Simulation summary

1. freestanding (001)-oriented Hf₀.₅Zr₀.₅O₂ thin film 6 cation layers thick, cut from the ferroelectric orthorhombic Pca2_1 phase, polar axis c, Hf and Zr in alternate planes, with 1 × (Cl⁻ added on the positive face and H⁺ added on the negative face) per 26 Å² cell: LDA on r2SCAN+rVV10 geometries (remark: not checked against measurements; rough, as the bare film leaves this phase) HCl uptake energy of the bare film, normalised to the number of charge pairs placed on its faces (negative if favourable) -2.254 eV